DFT results

Task: estimate the r2SCAN on r2SCAN+rVV10 geometries result for one triplet O2 molecule in amorphous-phase Al2O3 (at one cell's bottleneck, centred 1.2 Å from the nearest atom of the undisturbed glass, closest contact O to Al 2.02 Å) (remark: not checked against measurements; a learned potential made the glass; bonds of the glass change; the search can miss sites where the gas takes an electron or reacts; for the intact gas, which may also react with the glass; what the saddle joins is unconfirmed; the barrier is only a lower bound for its path; the gas is partly an ion, which semilocal DFT favours; some of the gas's spin passes to the glass; a lower path may be missing).
Answer: percolation barrier for permeation through the glass, measured from the free gas 4.75 eV and bottleneck energy of the easiest diffusion path through the glass, relative to the most stable site 3.38 eV

Task: estimate the r2SCAN+rVV10 result for Nb_4 cluster on the clean GaAs(110) surface (lowest form found, unreacted with the surface) (remark: this method missed its lab check; an atom lies within the surface; a much lower form counts as reacted only by a slightly stretched bond; a larger cell may hold a lower, longer shape; rests on an intact structure that is metastable against reacting with the surface; the flat form isn't level).
Answer: energy cost of splitting off one atom as an isolated adatom -0.17 eV

Q: What does r2SCAN ΔSCF give for the O atom (of those within 4 Å) whose 1s level changes most at an O vacancy holding one H (charge +1) in amorphous In-Ga-O with In:Ga = 3:1 (remark: not checked against measurements; a learned potential made the glass; some sites aren't minima in HSE06; some sites include a lasting rearrangement of the glass)?
A: The 1-standard-deviation spread of the O 1s XPS chemical shift over 24 sites is 0.36 eV.

Task: estimate the transition-state theory on r2SCAN+rVV10 result for the reaction Si-O + CH3OH → Si-OCH3 + H-O of one molecule with one Si-O bond in amorphous-phase La2Si2O7 (at one 1.66 Å bond picked as typical, with the attacked Si bonded to 4 O, and the leaving O to 2 Si at an angle of 118° to the bond) (remark: not checked against measurements; a learned potential made the glass; other bonds change too; may be several orders of magnitude too high; the search is unsure in glasses with a metal; no tunnelling or back reaction).
Answer: decadic logarithm of the rate in s⁻¹, normalised per bond, with the dissolved molecules in equilibrium with 1 bar of gas at 25 °C -40.0

Task: estimate the harmonic transition-state theory on RPBE//rev-vdW-DF2 result for the reaction Ti(N(CH3)2)3(Cp)* → Ti(N(CH3)2)2(Cp)* + N(CH3)2* on Si-terminated TiSi(210) (axes b < c < a).
Answer: common logarithm of the rate constant of the back reaction in s⁻¹ per site, at 300 °C and unit coverages 2.6 and log10 of the probability of reaction per surface impingement from the gas at 300 °C -20.7

Task: estimate the rev-vdW-DF2 result for the band of the symmetric N-H stretch of NH2 bonded to Si (2 modes per cell) at the reacting site after the step N-H* + HfCl4 → N-HfCl3* + HCl on β-Si3N4(10-10) with 4.5 NH2/nm² and 4.5 NH/nm² (1.3 nm² cell) (remark: not checked against measurements; the product may have lower forms).
Answer: integrated IR absorption intensity per cell, polarised along the surface normal 2.4 km/mol

Q: What does rev-vdW-DF2//r2SCAN+rVV10 give for the reaction Sn* + F* + Hdmae(g) → Sn(dmae)* + HF(g) (dmae = 2-dimethylaminoethoxide) at a top Sn atom (originally bonded to 5 O and 1 F) on fluorinated (110) surface of rutile SnO2 bearing 9.3 F atoms per nm² (1.29 nm² cell) (remark: not checked against measurements; a ligand is more a radical than an anion; a state may be metastable; its electronic state is in doubt; sensitive to the slab's thickness)?
A: The ΔE_rxn for the ligand-uptake step is -1.04 eV.

Q: What does LC-ωPBE-D3(BJ)/SMD//B3LYP-D4 give for the Mo-N bond-breaking reaction in wet etching of an oxidized molybdenum nitride surface (modeled as the cluster MoO2(OH)-NHMoO2OH) by aqueous HCl (3 further explicit waters, etchant at 1 mol/L, its parts already together, a path on which the metal first binds the new group) (remark: this method missed its lab check; the change with temperature is unreliable; the metal has fewer neighbors than in many solids, so may react far more easily than its film; the metal may hold too few waters; ωB97M-V's barriers on metals are below measured ones; forms with a further bridge, which can be much lower, were left out)?
A: The log₁₀(k_TST/s⁻¹) per bond (80 °C, [preassociated etchant] = 1 M) is 8.9.

Task: estimate the DFT (r2SCAN) result for a Zn atom (bonded to 4 O; 3.25 Å from the defect) at interstitial H (charge +1; as a hydroxyl; nearest metals Zn at 2.4 Å, In at 2.5 Å, Zn at 2.5 Å, In at 2.6 Å and Zn at 2.7 Å) in amorphous In-Ga-Zn oxide (In:Ga:Zn = 1:1:4) (remark: not checked against measurements; a learned potential made the glass; includes a lasting rearrangement of the glass; without the cell's charged background, about 0.2 eV higher per unit of positive charge; with the core hole its sign may differ).
Answer: initial-state ΔBE(Zn 1s) vs. the Zn mean in the defect-free film 0.30 eV and Zn 1s binding energy shift without final-state effects, relative to the same atom in the absence of the defect -0.04 eV

Q: What does LAK on r2SCAN geometries give for a Ga atom (bonded to 4 O; 2.87 Å from the defect) at an O vacancy (charge +2; the missing O was bonded to 3 Ga; nearest metals Ga at 1.9 Å, Ga at 2.8 Å, Ga at 2.9 Å, Ga at 3.1 Å and Ga at 3.6 Å) in amorphous Ga-Zn-O with Ga:Zn = 5:1 (remark: such values missed their lab check; a learned potential made the glass; includes a lasting rearrangement of the glass)?
A: The ⁷¹Ga quadrupolar coupling constant C_Q is -28.8 MHz.

Q: What does DFT (r2SCAN) give for an O atom (bonded to 3 Ga; 2.86 Å from the defect) at an O vacancy (charge 0; the missing O was bonded to 1 Ga and 3 Zn; nearest metals Ga at 1.6 Å, Zn at 1.7 Å, Zn at 2.6 Å, Zn at 2.8 Å and Ga at 3.2 Å) in amorphous Ga-Zn-O with Ga:Zn = 1:5 (remark: not checked against measurements; a learned potential made the glass; with the core hole its sign may differ)?
A: The initial-state ΔBE(O 1s) vs. the O mean in the defect-free film is 0.02 eV and the O 1s binding energy shift without final-state effects, relative to the same atom in the absence of the defect is -0.23 eV.

Q: What does LAK on r2SCAN geometries give for a Zn atom (bonded to 4 O at 1.96 to 2.09 Å) in amorphous Ga-Zn-O with Ga:Zn = 1:1 (defect-free, quenched sample 4) (remark: such values missed their lab check; a learned potential made the glass)?
A: The electric quadrupole interaction constant C_Q(⁶⁷Zn) is 12.9 MHz.

Task: estimate the DD-PBE0 on HSE06 geometries result for Ni replacing Si (Ni_Si) in 3C-carborundum [F-43m, #216] (3C polytype, charge 0, spin 1, about Cs symmetry, nucleus: Si with 4 C at 1.88 to 1.90 Å, 3.09 Å from the atom with the most spin) (remark: the isotropic part lacks core polarization).
Answer: isotropic part of the ²⁹Si hyperfine tensor -5.70 MHz and anisotropic ²⁹Si hyperfine constant b (A∥ = a + 2b) 0.29 MHz

Task: estimate the r2SCAN+rVV10//rev-vdW-DF2 result for the CHC(C)O adsorbate on Ir(100) (remark: the same calculation in rev-vdW-DF2 missed its lab check).
Answer: formation energy taking CH4(g), H2O(g) and H2(g) as reference states 3.90 eV

Task: estimate the LAK on r2SCAN geometries result for a Ga atom (bonded to 4 O; 3.69 Å from the defect) at interstitial H (charge -1; as H on metal; nearest metals Zn at 1.8 Å, In at 2.0 Å, Zn at 2.0 Å, Ga at 3.1 Å and Zn at 3.6 Å) in In-Ga-Zn oxide (amorphous, 1:3:2 metal atomic ratio) (remark: such values missed their lab check; a learned potential made the glass; usually not the lowest form at this charge; includes a lasting rearrangement of the glass).
Answer: ⁷¹Ga quadrupolar coupling constant C_Q 13.5 MHz

Task: estimate the DFT (r2SCAN) result for N at an interstitial site (N_i) in rhombohedral barium titanium oxide (remark: the spin is unsure; a lower state may be missing).
Answer: number of singly occupied orbitals in the +5 charge state 0.0, number of singly occupied orbitals in the +3 charge state 0.0, number of singly occupied orbitals in the +2 charge state 1, number of singly occupied orbitals in the 0 charge state 1, number of singly occupied orbitals in the -1 charge state 0.0 and μ_N in the PAW sphere at defect charge state q = +2 0.46 μB